DFT results

trigonal In2Te (P-3m1, no. 164) | PBEsol + spin-orbit coupling | phonon energy at 50% accumulation of the 77 K electrical resistivity 6.6 meV